| formula | space group | system | theory | remark | formation energy per atom [eV per atom] |
|---|---|---|---|---|---|
| AlSc3O6 | Cmc21 | - | DFT-LDA | doubtful: it includes the strain energy of another functional's geometry | -3.7 |
| Sn4CdHg3Se8 | R3m | - | DFT-LDA | doubtful: it includes the strain energy of another functional's geometry | -0.2 |
| Mg5ZnO6 | P-4m2 | - | hybrid DFT (HSE06) | - | -2.5 |
| AlBaAsPO8 | P3m1 | - | MACE-MPA-0 (machine-learned potential) | - | -2.4 |
| Cd2STe | I-42d | - | PET-OMat-S+D3(BJ) (machine-learned potential) | - | -0.5 |
| zircon-type scandium arsenate | - | - | DFT (PBEsol) | - | -2.3 |
| In3PdMg12 | P4/mmm | - | SCAN+rVV10 | - | -0.2 |
| Cu2GeSSe2 | Imm2 | - | hybrid DFT (HSE06) | doubtful: it includes the strain energy of another functional's geometry | -0.3 |
| HfNbSn2S8 | Pm | sheet, 1 layer | r2SCAN+SOC | doubtful: it includes the strain energy of another functional's geometry | -0.9 |
| ReWS4 | - | freestanding sheet | optB88-vdW | - | -0.7 |
| Sc4CS3 | Cmmm | - | SG4 | - | -1.7 |
| γ-Ta2Ba4O9 | P63/m | - | optB86b-vdW | doubtful: it includes the strain energy of another functional's geometry | -3.2 |
| Nb3Mo2CrC4N2 | C2/m | - | hybrid DFT (HSE06) | not the ground state; doubtful | -0.2 |
| Bi2ZnSc6 | P-62m | - | BEEF-vdW | doubtful: it includes the strain energy of another functional's geometry | -0.4 |
| IrCoPtAl | P4mm | - | SCAN+rVV10 | doubtful: it includes the strain energy of another functional's geometry | -0.6 |
| In3La4 | R-3 | - | DFT-LDA | doubtful: it includes the strain energy of another functional's geometry | -0.4 |